{"compound": "MoCrC2", "space_group": "P-3m1", "system": "Mn substituting for Cr (site 1 of 2), 1 in 8", "method": "r²SCAN+rVV10", "ΔE_sub [eV]": 0.21}
{"compound": "CsRb2IrO4", "space_group": "I-4m2", "system": "S substituting for O, 1 in 16", "method": "PBEsol", "ΔE_sub [eV]": 1.96}
{"compound": "H₂I₃", "space_group": "Fdd2", "system": "substitutional tellurium on the iodine site (site 1 of 2), 1 out of 18", "method": "HSE06+D3(BJ)", "remark": "doubtful: it includes the strain energy of another functional's geometry", "ΔE_sub [eV]": -0.20}
{"compound": "CaPtAl₄", "space_group": "P2₁/m", "system": "substitutional zinc on the aluminum site (4-fold site), 1 out of 16", "method": "PBEsol", "ΔE_sub [eV]": 0.55}
{"compound": "Hf₂PdGe₂", "space_group": "P4/mbm", "system": "substitutional arsenic on the germanium site, 1 out of 12", "method": "r²SCAN+D3(BJ)", "ΔE_sub [eV]": 0.04}
{"compound": "TaIr", "space_group": "Pmma", "system": "W substituting for Ir (site 1 of 2), 1 in 12", "method": "r²SCAN", "ΔE_sub [eV]": 1.88}
{"compound": "Ag2Cr2O7", "space_group": "P-1", "system": "Mo substituting for Cr (site 1 of 2), 1 in 8", "method": "PBEsol", "remark": "doubtful: the cells may differ in a second way, such as a distortion that only some of them made, so their differences needn't come from the stated change", "ΔE_sub [eV]": -0.47}
{"compound": "6H-ZnS", "space_group": "P63mc", "system": "Rh substituting for Zn (site 2 of 3), 1 in 18", "method": "LDA", "remark": "doubtful: it includes the strain energy of another functional's geometry", "ΔE_sub [eV]": 3.08}
{"compound": "gamma-Y2Si2O7", "space_group": "P21/c", "system": "Ga substituting for Si, 1 in 8", "method": "r²SCAN", "ΔE_sub [eV]": 6.11}
{"compound": "Ag₃VTe₄", "space_group": "P4̄3m", "system": "substitutional selenium on the tellurium site, 1 out of 16", "method": "PET-MAD-S 1.6+D3(BJ) (machine-learned potential)", "ΔE_sub [eV]": -0.43}
{"compound": "Sc₂FeCo₃", "space_group": "R3̄m", "system": "substitutional nickel on the iron site, 1 out of 4", "method": "PBEsol", "ΔE_sub [eV]": -0.14}
{"compound": "orthorhombic KNbO₃", "system": "substitutional selenium on the niobium site, 1 out of 6", "method": "optPBE-vdW", "remark": "doubtful: it includes the strain energy of another functional's geometry", "ΔE_sub [eV]": 9.18}
{"compound": "Hf3Si2", "space_group": "P4/mbm", "system": "Mg substituting for Hf (4-fold site), 1 in 24", "method": "r²SCAN+SOC", "remark": "doubtful: it includes the strain energy of another functional's geometry", "ΔE_sub [eV]": 1.18}
{"compound": "NbMo₃", "space_group": "P4/mmm", "system": "substitutional tin on the niobium site, 1 out of 8", "method": "PET-OMAD-S (machine-learned potential)", "ΔE_sub [eV]": 1.05}
{"compound": "VIr2Co", "space_group": "P4/mmm", "system": "Nb substituting for V, 1 in 8", "method": "MACE-MPA-0 (machine-learned potential)", "ΔE_sub [eV]": 0.03}
{"compound": "HfP₂S₆", "space_group": "Fdd2", "system": "substitutional tellurium on the phosphorus site, 1 out of 8", "method": "PBEsol", "ΔE_sub [eV]": 2.49}
{"compound": "SrIn₂P₂", "space_group": "R3̄m", "system": "substitutional tin on the indium site, 1 out of 14", "method": "PBEsol", "remark": "doubtful", "ΔE_sub [eV]": 0.83}
{"compound": "Ca₂Pt₃PdAl₄", "space_group": "P4̄m2", "system": "substitutional iridium on the platinum site (4-fold site), 1 out of 12", "method": "r²SCAN", "ΔE_sub [eV]": 0.56}
{"compound": "InSiTe₃", "space_group": "P3̄1m", "system": "substitutional bismuth on the silicon site, 1 out of 6", "method": "r²SCAN+D3(BJ)", "ΔE_sub [eV]": 1.28}
{"compound": "TiAu4", "space_group": "C2/m", "system": "Bi substituting for Ti, 1 in 6", "method": "r²SCAN+rVV10", "remark": "doubtful: it includes the strain energy of another functional's geometry", "ΔE_sub [eV]": 2.49}
{"compound": "triclinic CaGe₂O₅", "system": "substitutional silicon on the oxygen site (site 1 of 5), 1 out of 20", "method": "HSE06", "ΔE_sub [eV]": 5.72}
{"compound": "Ni₅Si", "space_group": "P6̄2m", "system": "substitutional manganese on the nickel site (next to 9 Ni and 3 Si), 1 out of 30", "method": "PBEsol", "ΔE_sub [eV]": 0.17}
{"compound": "In8TeS2Se5", "space_group": "P3m1", "system": "Cl substituting for S (site 1 of 2), 1 in 6", "method": "HSE06+D3(BJ)", "remark": "doubtful: it includes the strain energy of another functional's geometry", "ΔE_sub [eV]": 1.12}
{"compound": "Sc₃PdAg₃O₈", "space_group": "C2/m", "system": "substitutional copper on the silver site (site 2 of 2), 1 out of 6", "method": "PBEsol", "ΔE_sub [eV]": -0.26}
{"compound": "In3P2O8", "space_group": "I-43d", "system": "Si substituting for P, 1 in 8", "method": "r²SCAN", "ΔE_sub [eV]": 0.53}
{"compound": "antiperovskite Ni₃ZnC", "system": "substitutional copper on the zinc site, 1 out of 8", "method": "r²SCAN", "ΔE_sub [eV]": 0.79}
{"compound": "delafossite CuAlO₂", "space_group": "R3̄m", "system": "substitutional gallium on the aluminum site, 1 out of 7", "method": "r²SCAN", "ΔE_sub [eV]": 3.21}
{"compound": "Zr₂Si", "space_group": "I4/mcm", "system": "substitutional lithium on the silicon site, 1 out of 8", "method": "HSE06", "ΔE_sub [eV]": 3.74}
{"compound": "La₄AgGa", "space_group": "P4/mcc", "system": "substitutional barium on the lanthanum site, 1 out of 16", "method": "PET-MAD-S 1.6 (machine-learned potential)", "remark": "doubtful: it relaxed to a cell whose proportions differ from the given one's by over 8%", "ΔE_sub [eV]": 0.32}
{"compound": "Ca₃SiO", "space_group": "Imma", "system": "substitutional sulfur on the oxygen site, 1 out of 6", "method": "PBEsol", "ΔE_sub [eV]": 3.42}
{"compound": "VPd₂Cu", "space_group": "Fmmm", "system": "substitutional niobium on the vanadium site, 1 out of 8", "method": "BEEF-vdW", "remark": "doubtful: it includes the strain energy of another functional's geometry", "ΔE_sub [eV]": -0.32}
{"compound": "Hf₂NbS₃Te₃", "space_group": "P3m1", "system": "substitutional bismuth on the niobium site, 1 out of 4", "method": "rVV10", "ΔE_sub [eV]": 1.84}